Within r2SCAN+rVV10, MgSc2Te4 [Fd-3m] (temperature: 600 K) is found to have a cubic forces at classical thermal displacements percent of harmonic of 29, a four phonon percent of heat carrying phonons scattering of 20 and a tunnelling percent of conductivity of 10.
AgAlSe2 [P-4m2] was studied in r2SCAN and r2SCAN+rVV10 (remark: signs depend on the cell's orientation), where its electrons' part of the Pockels coefficient (r51) equals 0.01 pm/V and its electrons' part of the Pockels coefficient (r13) equals 0.01 pm/V.
Within r2SCAN, Ti3B4 [Immm] is found to have a superconducting temperature at other mu star (0.10) of 0.00 K and a superconducting temperature at other mu star (0.16) of 0.00 K.
ordered Mg0.4Hg0.2Zn0.4Se [I-4m2] (temperature: 300 K) was studied in r2SCAN+rVV10, where its cubic forces at classical thermal displacements percent of harmonic equals 23, its four phonon percent of heat carrying phonons scattering equals 25 and its tunnelling percent of conductivity equals 5.